First-principles data

| crystal | symmetry | case | functional | computed surface gap [eV] |
|---|---|---|---|---|
| C40 chromium disilicide | P6_222, No. 180 | (0001) facet, top layer CrSi2, then CrSi2 | DFT-r2SCAN | 0.00 |
| germanium monosulfide (GeS) | P4/nmm, No. 129 | (100) facet, top layer GeS, then GeS | r²SCAN+rVV10 | 0.85 |